We ran r²SCAN on L21 AlFeCo2 and found that its mean E_vac for a set of vacancies is 1.89 eV.
When the point defect Va_Sb^0 in Sb2POF13 [#14] is calculated with r2SCAN+rVV10, the vacancy-induced change in total magnetic moment is 1 μB.
When Mo4Cr intermetallic [#87] is calculated with r²SCAN, the elongation of the equilibrium crystal shape is 1, the Wulff shape flatness is 1, the area-weighted mean surface energy from the Wulff construction is 3.02 J/m2, the 5 nm particle formation energy is 0.449 eV atom⁻¹ and the degree of sphericity of the equilibrium crystal habit is 0.96.
When Pr24Mg7Mo intermetallic [#123] is calculated with GGA-PBEsol, the shear modulus G is 18 GPa and the E is 46 GPa.